Calculations on adsorption structure of BF₃ on bare, non-hydroxylated α-Al₂O₃(0001) (non-dissociative adsorption, θ = 0.73 nm⁻²) with r2SCAN+rVV10 (remark: partly dissociated, with a bond stretched by over 18%) yield a shortest F-Al bond length between adsorbate and surface of 1.76 Å, a shortest B-O bond length between adsorbate and surface of 1.49 Å and a largest Δd(B-F) on adsorption of 0.322 Å.